Simulation summary

With HISS, we obtain for tetragonal Nb3Al2 (P4/mbm, #127) an elastic modulus C33 of 284.4 GPa, an elastic modulus C44 of 141.6 GPa, an isotropic Poisson ratio (VRH) of 0.230, a polycrystalline longitudinal elastic wave velocity vl of 7.187 km s⁻¹, a polycrystalline transverse sound velocity of 4.255 km s⁻¹ and a θD^el of 547.9 K.
Calculations on GaBP2 (P-4m2) with DFT (PBEsol) yield an elastic modulus C33 of 228.4 GPa, an elastic modulus C44 of 100.7 GPa, an isotropic Poisson ratio (VRH) of 0.211, a Vickers hardness (empirical model) of 12.68 GPa, a polycrystalline longitudinal elastic wave velocity vl of 7.739 km s⁻¹ and a polycrystalline transverse sound velocity of 4.686 km s⁻¹.
With DFT (PBEsol), we obtain for tetragonal Cs4KCuO2Te (P4/mmm, #123) an elastic modulus C33 of 42.09 GPa, an elastic modulus C44 of 4.88 GPa, an isotropic Poisson ratio (VRH) of 0.336, a polycrystalline longitudinal elastic wave velocity vl of 2.684 km s⁻¹, a polycrystalline transverse sound velocity of 1.333 km s⁻¹ and a θD^el of 136.6 K.
Calculations on hexagonal BaLaIn4 (P6/mmm, #191) with DFT (PBEsol) yield an elastic modulus C33 of 40.43 GPa, an elastic modulus C44 of 27.72 GPa, a highest Γ-point phonon frequency of the simulation cell of 150.1 cm⁻¹, an isotropic Poisson ratio (VRH) of 0.259, a polycrystalline longitudinal elastic wave velocity vl of 3.140 km s⁻¹ and a polycrystalline transverse sound velocity of 1.791 km s⁻¹.
Calculations on tetragonal CaHfPt2Sn (I-4m2, #119) with rev-vdW-DF2 yield an elastic modulus C33 of 178.1 GPa, an elastic modulus C44 of 25.23 GPa, an isotropic Poisson ratio (VRH) of 0.384, a polycrystalline longitudinal elastic wave velocity vl of 3.667 km s⁻¹, a polycrystalline transverse sound velocity of 1.590 km s⁻¹ and a θD^el of 190.0 K.
Calculations on hexagonal Ni3InSn2 (P6/mmm, #191) with vdW-DF-cx yield an elastic modulus C33 of 242.1 GPa, an elastic modulus C44 of 52.82 GPa, an isotropic Poisson ratio (VRH) of 0.298, a polycrystalline longitudinal elastic wave velocity vl of 4.749 km s⁻¹, a polycrystalline transverse sound velocity of 2.548 km s⁻¹ and a θD^el of 327.6 K.
With DFT (PBEsol), we obtain for trigonal BaCaCu2P2 (P-3m1, #164) an elastic modulus C33 of 97.17 GPa, an elastic modulus C44 of 44.84 GPa, an isotropic Poisson ratio (VRH) of 0.239, a polycrystalline longitudinal elastic wave velocity vl of 5.188 km s⁻¹, a polycrystalline transverse sound velocity of 3.040 km s⁻¹ and a θD^el of 369.4 K.
With rVV10, we obtain for hexagonal WHf3Te8 (P-6m2, #187) an elastic modulus C33 of 45.81 GPa, an elastic modulus C44 of 7.87 GPa and an isotropic Poisson ratio (VRH) of 0.294.
With DFT (PBEsol), we obtain for LuPt3B (P4mm) an elastic modulus C33 of 262.5 GPa, an elastic modulus C44 of 38.29 GPa, a direction-averaged ωp of 4.458 eV, an in-plane Drude plasma frequency of 4.359 eV, an intraband plasma energy for polarisation parallel to the c axis of 4.651 eV and a ρ × λ (directional average) of 21.08 10⁻¹⁶ Ω m².
Calculations on trigonal BaLaPd2Sb2 (P-3m1, #164) with DFT (PBEsol) yield an elastic modulus C33 of 83.04 GPa, an elastic modulus C44 of 28.80 GPa, an isotropic Poisson ratio (VRH) of 0.339, a polycrystalline longitudinal elastic wave velocity vl of 3.711 km s⁻¹, a polycrystalline transverse sound velocity of 1.830 km s⁻¹ and a θD^el of 204.3 K.
Calculations on tetragonal MgLa2TlN (P4/mmm, #123) with HSE06 hybrid DFT yield an elastic modulus C33 of 95.50 GPa, an elastic modulus C44 of 64.86 GPa, an isotropic Poisson ratio (VRH) of 0.234, a polycrystalline longitudinal elastic wave velocity vl of 4.341 km s⁻¹, a polycrystalline transverse sound velocity of 2.560 km s⁻¹ and a θD^el of 293.2 K.
Calculations on tetragonal Sc3Al2N5 (I4/mmm, #139) with DFT (PBEsol) yield an elastic modulus C33 of 405.8 GPa, an elastic modulus C44 of 188.1 GPa, an isotropic Poisson ratio (VRH) of 0.194, a polycrystalline longitudinal elastic wave velocity vl of 10.31 km s⁻¹, a polycrystalline transverse sound velocity of 6.353 km s⁻¹ and a θD^el of 961.8 K.